1. diamond-cubic Ge (Fd-3m): PBE lattice parameter along the a axis 5.767 Å, D_calc 5.029 g cm⁻³, mean nearest-neighbour (NN) spacing 2.497 Å, mean separation ⟨d⟩ between germanium and its 4 closest neighbors 2.497 Å; vs measured: a = 5.65 Å (experimental reference value), density 5.32 g/cm³ (α)
2. cristobalite-type germania (001) surface (P4₁2₁2), 9.1 Å film: PBE+D3(BJ) (remark: doubtful: it includes the strain energy of another functional's geometry) surface energy 1.5 J/m^2
3. Au2ZnSiO4 (P-3m1), neutral Zn vacancy, 32-atom cell, from the pure elements: r²SCAN+D4 (remark: doubtful: it includes the strain energy of another functional's geometry) defect formation enthalpy ΔH_f 5.8 eV
4. WSTe (P-3m1), nanosheet, 3 layers: LDA (remark: doubtful) electron affinity 4.9 eV
5. Ti₃CN₂ (I4/mmm): PBEsol formation energy per atom -1.6 eV/atom
6. GaAl₃B₂N₆ (Cm), neutral N vacancy (VN) (site 6 of 6), 36-atom cell, from the pure elements: PBEsol defect formation enthalpy ΔH_f 5.8 eV
7. NbSiC₂ (11-20) surface (R3m), 6.4 Å film: AM05 electron affinity 3.9 eV
8. Zn3SiGe2N6 (C2/m), neutral Zn vacancy (site 2 of 2), 36-atom cell: r2SCAN (remark: doubtful: the moment doesn't fit the electron count, so bands are partly filled on this k-mesh) total spin magnetic moment of the cell 1.277 Bohr magnetons, largest local spin magnetic moment μ_spin 0.069 Bohr magnetons
9. InAlP₂ (P3m1), neutral In vacancy (VIn), 36-atom cell: PBE (remark: doubtful) total spin magnetic moment of the cell 0.253 Bohr magnetons, largest local spin magnetic moment μ_spin 0.134 Bohr magnetons
10. 3C-silicon carbide (F-43m), P substitutional on Si (PSi), 1 in 27: PBEsol substitution energy 1.2 eV
11. CdHgSTe (R3m): PBEsol frequency of the lowest Γ-point optical mode (negative values denote imaginary frequencies) 23.30 cm⁻¹
12. ZrHf3N4 (C2/m): PBEsol formation energy per atom -2.0 eV/atom